Simulation summary

| crystal | space group | theory | average of the 12 shortest interatomic distances from the In site [Å] |
|---|---|---|---|
| AgAu3In | C2/c, no. 15 | PBEsol | 2.925 |